Computed values

K2NiF4-type Sr2MnO4 (-1.2% biaxial strain in the (100) plane) was studied in r2SCAN (remark: not the ground state), where its lowest optical-branch frequency at the BZ center (negative for an imaginary mode) equals 135.4 cm⁻¹.